Computed values

We ran EAM (force field) on Zr2CoNi (space group P21/m) (+0.5% biaxial strain in the (001) plane) (remark: doubtful: it relaxed to a cell whose proportions differ from the given one's by over 8%) and found that its lowest zone-center optical phonon frequency (negative if imaginary) is 39.35 cm^-1.

When Al4NP2As (space group No. 6) is calculated with HSE, the computed band gap is 0.53 eV.